DFT results

Q: What does an optimally tuned hybrid (PBE-based) give for AgMgGaSe3 (space group I-42d)?
A: The SR exact-exchange weight from optimal tuning is 32.1 % and the spread of the Wannier function used for tuning is 2.41 Å².

Q: What does an optimally tuned hybrid (PBE-based) give for ZnGeAsP (space group I212121)?
A: The SR exact-exchange weight from optimal tuning is 24.9 % and the spread of the Wannier function used for tuning is 3.40 Å².

Q: What does an optimally tuned hybrid (PBE-based) give for BeSnAsP (space group Cc)?
A: The SR exact-exchange weight from optimal tuning is 24.2 % and the spread of the Wannier function used for tuning is 7.16 Å².

Q: What does an optimally tuned hybrid (PBE-based) give for Ag2HgSiSe3S (space group Pmn21)?
A: The SR exact-exchange weight from optimal tuning is 29.5 % and the spread of the Wannier function used for tuning is 2.71 Å².

Q: What does an optimally tuned hybrid (PBE-based) give for Ag2TeO3 (space group P21/c)?
A: The SR exact-exchange weight from optimal tuning is 41.3 % and the spread of the Wannier function used for tuning is 0.77 Å².

Task: estimate the an optimally tuned hybrid (PBE-based) result for LuZn3N3 (space group P63/mmc).
Answer: SR exact-exchange weight from optimal tuning 16.8 % and spread of the Wannier function used for tuning 1.94 Å²

Task: estimate the an optimally tuned hybrid (PBE-based) result for CsSb2F7 (space group C2/c).
Answer: SR exact-exchange weight from optimal tuning 39.2 % and spread of the Wannier function used for tuning 0.59 Å²

Task: estimate the an optimally tuned hybrid (PBE-based) result for MgHgO2 (space group R-3m).
Answer: SR exact-exchange weight from optimal tuning 25.1 % and spread of the Wannier function used for tuning 0.93 Å²

Task: estimate the an optimally tuned hybrid (PBE-based) result for Ag3AsS4 (space group Pmn21).
Answer: SR exact-exchange weight from optimal tuning 24.4 % and spread of the Wannier function used for tuning 2.09 Å²

Q: What does an optimally tuned hybrid (PBE-based) give for Cu2MoSe4 (space group I-42m)?
A: The SR exact-exchange weight from optimal tuning is 21.2 % and the spread of the Wannier function used for tuning is 2.76 Å².

Task: estimate the an optimally tuned hybrid (PBE-based) result for corundum-type Mg4Nb2O9.
Answer: SR exact-exchange weight from optimal tuning 28.8 % and spread of the Wannier function used for tuning 0.93 Å²

Task: estimate the an optimally tuned hybrid (PBE-based) result for stannite CuZn2GaSe4.
Answer: SR exact-exchange weight from optimal tuning 32.9 % and spread of the Wannier function used for tuning 2.36 Å²

Task: estimate the an optimally tuned hybrid (PBE-based) result for Mg3SbN (space group Pm-3m).
Answer: SR exact-exchange weight from optimal tuning 27.9 % and spread of the Wannier function used for tuning 3.37 Å²

Q: What does an optimally tuned hybrid (PBE-based) give for LaSe2 (space group P21/c)?
A: The SR exact-exchange weight from optimal tuning is 32.7 % and the spread of the Wannier function used for tuning is 2.88 Å².

Q: What does an optimally tuned hybrid (PBE-based) give for paralaurionite (Pb(OH)Cl)?
A: The SR exact-exchange weight from optimal tuning is 37.3 % and the spread of the Wannier function used for tuning is 2.01 Å².

Q: What does an optimally tuned hybrid (PBE-based) give for ZnAlON (space group Pmc21)?
A: The SR exact-exchange weight from optimal tuning is 26.5 % and the spread of the Wannier function used for tuning is 1.43 Å².

Task: estimate the an optimally tuned hybrid (PBE-based) result for InGa2AlO6 (space group C2/c).
Answer: SR exact-exchange weight from optimal tuning 28.8 % and spread of the Wannier function used for tuning 0.96 Å²

Q: What does an optimally tuned hybrid (PBE-based) give for PdPS (space group Pbcn)?
A: The SR exact-exchange weight from optimal tuning is 20.2 % and the spread of the Wannier function used for tuning is 1.27 Å².

Task: estimate the an optimally tuned hybrid (PBE-based) result for baddeleyite-type HfO2.
Answer: SR exact-exchange weight from optimal tuning 26.7 % and spread of the Wannier function used for tuning 1.07 Å²

Q: What does an optimally tuned hybrid (PBE-based) give for MgBe2Se3 (space group Cc)?
A: The SR exact-exchange weight from optimal tuning is 41.5 % and the spread of the Wannier function used for tuning is 2.15 Å².

Task: estimate the an optimally tuned hybrid (PBE-based) result for ordered ZnSe0.25S0.75 (space group R3m).
Answer: SR exact-exchange weight from optimal tuning 35.4 % and spread of the Wannier function used for tuning 3.12 Å²

Q: What does an optimally tuned hybrid (PBE-based) give for ordered CuBSe1.5S0.5 (space group C2)?
A: The SR exact-exchange weight from optimal tuning is 25.5 % and the spread of the Wannier function used for tuning is 4.04 Å².

Task: estimate the an optimally tuned hybrid (PBE-based) result for Bi2Mg4O9 (space group P-3c1).
Answer: SR exact-exchange weight from optimal tuning 24.4 % and spread of the Wannier function used for tuning 0.96 Å²

Task: estimate the an optimally tuned hybrid (PBE-based) result for kesterite Cu2BeSnSe4.
Answer: SR exact-exchange weight from optimal tuning 25.2 % and spread of the Wannier function used for tuning 4.02 Å²

Q: What does an optimally tuned hybrid (PBE-based) give for CuIn5S8 thiospinel?
A: The SR exact-exchange weight from optimal tuning is 24.2 % and the spread of the Wannier function used for tuning is 2.58 Å².

Q: What does an optimally tuned hybrid (PBE-based) give for monoclinic ZnAs2?
A: The SR exact-exchange weight from optimal tuning is 25.5 % and the spread of the Wannier function used for tuning is 3.66 Å².

Task: estimate the an optimally tuned hybrid (PBE-based) result for ZrOSe (space group P213).
Answer: SR exact-exchange weight from optimal tuning 29.0 % and spread of the Wannier function used for tuning 2.33 Å²

Q: What does an optimally tuned hybrid (PBE-based) give for Ga3SiCN3 (space group Pm)?
A: The SR exact-exchange weight from optimal tuning is 25.1 % and the spread of the Wannier function used for tuning is 2.24 Å².

Q: What does an optimally tuned hybrid (PBE-based) give for CuAu-type CuInS2?
A: The SR exact-exchange weight from optimal tuning is 24.1 % and the spread of the Wannier function used for tuning is 3.83 Å².

Task: estimate the an optimally tuned hybrid (PBE-based) result for rock-salt BaO (space group Fm-3m).
Answer: SR exact-exchange weight from optimal tuning 22.9 % and spread of the Wannier function used for tuning 1.79 Å²

Task: estimate the an optimally tuned hybrid (PBE-based) result for chalcopyrite CuBSe2.
Answer: SR exact-exchange weight from optimal tuning 26.1 % and spread of the Wannier function used for tuning 3.94 Å²

Task: estimate the an optimally tuned hybrid (PBE-based) result for CuZn2GaTe4 (space group I-42m).
Answer: SR exact-exchange weight from optimal tuning 29.7 % and spread of the Wannier function used for tuning 8.36 Å²